First-principles data

Formula  Space group  Case  Theory  Remark  Spin-up minus spin-down p occupation in the atom's PAW sphere [electrons]
m-zirconium dioxide  -  interstitial N atom, charge +2, spin 1/2, about C1 symmetry, nucleus: O with 1 N at 1.35 Å and 3 Zr at 2.24 to 2.46 Å, 1.35 Å from the atom with the most spin  DFT-HSE06  -  0.105
hafnium orthosilicate (HfSiO₄)  I4₁/amd, no. 141  vacancy on the O sublattice, charge -3, spin 1/2, about Cs symmetry, nucleus: O with 1 Si at 1.62 Å and 2 Hf at 2.16 to 2.17 Å, 3.69 Å from the atom with the most spin, mean of 2 alike  DFT-HSE06  the state is in doubt  0.010
wurtzite zinc(II) oxide  -  As-on-O substitution, charge +1, spin 1, about C1 symmetry, nucleus: O with 4 Zn at 1.92 to 1.99 Å, 3.34 Å from the atom with the most spin  DFT-HSE06  -  0.050
β-silicon nitride  -  B-on-Si substitution paired with a vacancy on the N sublattice, charge -1, spin 1/2, on the N site with 3 Si at a mean 1.73 Å, about Cs symmetry, nucleus: N with 3 Si at 1.71 to 1.81 Å, 1.81 Å from the atom with the most spin, mean of 2 alike  DFT-HSE06  this charge is never the stable one  0.004
4H-SiC  P63mc  interstitial N next to interstitial N, 4H polytype, charge -1, spin 1/2, about C1 symmetry, nucleus: N with 1 C at 1.40 Å and 2 Si at 1.68 to 1.76 Å, part of the defect, 2.17 Å from the atom with the most spin  DFT-HSE06  this charge is never the stable one  0.046
ZrSiO4  I41/amd  vacancy of Si, charge -3, spin 1/2, about Cs symmetry, nucleus: O with 2 Zr at 1.91 to 1.98 Å, 2.62 Å from the atom with the most spin  DFT-HSE06  this charge is never the stable one  0.013
m-hafnia  -  N-on-O substitution paired with an interstitial H atom, charge +1, spin 1/2, on the O site with 3 Hf at a mean 2.08 Å, about C1 symmetry, nucleus: O with 4 Hf at 2.15 to 2.29 Å, 2.57 Å from the atom with the most spin  DFT-HSE06  this charge is never the stable one  0.031
quartz (silicon dioxide)  P3₂21, no. 154  F-on-O substitution paired with an interstitial F atom, charge -1, spin 1/2, about C1 symmetry, nucleus: O with 2 Si at 1.59 to 1.69 Å, 3.95 Å from the atom with the most spin  DFT-HSE06  this charge is never the stable one  0.004
rutile SnO2  P42/mnm  N on O's site, charge +2, spin 1/2, about C1 symmetry, nucleus: N with 1 O at 1.40 Å and 2 Sn at 2.06 to 2.25 Å, part of the defect and with the most spin  DFT-HSE06  this charge is never the stable one  0.545
IGZO (InGaZnO₄)  P2/m, no. 10  Si-on-Ga substitution paired with a vacancy on the Ga sublattice, Ga and Zn ordered in rows, charge -1, spin 1/2, about C1 symmetry, nucleus: O with 1 Ga at 1.89 Å and 1 Zn at 2.00 Å, with the most spin  DFT-HSE06  this charge is never the stable one  0.656
α-gallium(III) nitride  -  Li-on-Ga substitution, charge +1, spin 3/2, about Cs symmetry, nucleus: N with 3 Ga at 1.91 to 1.92 Å and 1 Li at 1.95 Å, 3.35 Å from the atom with the most spin  DFT-HSE06  a lower, rearranged state exists; the ground state is unsure  0.119
sinoite (disilicon dinitride oxide)  -  Al-on-Si substitution paired with a vacancy on the N sublattice, charge +1, spin 1/2, about C1 symmetry, nucleus: O with 2 Si at 1.59 to 1.67 Å, 3.65 Å from the atom with the most spin  DFT-HSE06  this charge is never the stable one; not fully relaxed  0.021
sapphire (aluminum oxide)  -  La-on-Al substitution, charge +1, spin 1/2, about C1 symmetry, nucleus: O with 3 Al at 1.86 to 1.95 Å, 1 O at 2.08 Å and 1 La at 2.22 Å, 2.08 Å from the atom with the most spin  DFT-HSE06  -  0.334
hexagonal germania  -  interstitial H atom, charge 0, spin 1/2, about C1 symmetry, nucleus: O with 2 Ge at 1.73 to 1.79 Å, 1.79 Å from the atom with the most spin  DFT-HSE06  this charge is never the stable one  0.029
HZO (HfZrO₄)  Pc, no. 7  La-on-Zr substitution, polar orthorhombic phase, Hf and Zr in alternate (001) planes, charge +1, spin 1, about C1 symmetry, nucleus: O with 1 O at 2.08 Å, 1 Hf at 2.09 Å, 1 Zr at 2.13 Å and 1 La at 2.31 Å, 5.24 Å from the atom with the most spin  DFT-HSE06  a lower, rearranged state exists; the defect's images may have set the spin's place  0.464
bixbyite indium(III) oxide  -  S-on-O substitution, charge +3, spin 1/2, about C1 symmetry, nucleus: O with 1 S at 1.59 Å and 2 In at 2.42 to 2.44 Å, 1.59 Å from the atom with the most spin  DFT-HSE06  this charge is never the stable one  0.205
w-aluminum nitride  -  B-on-Al substitution paired with a vacancy on the Al sublattice, charge 0, spin 3/2, about C1 symmetry, nucleus: N with 3 Al at 1.85 Å, 3.42 Å from the atom with the most spin  DFT-HSE06  -  0.312